According to r2SCAN+rVV10, Ag2MnSe2 (P-3m1, no. 164) has a volume of 20 Å³/atom.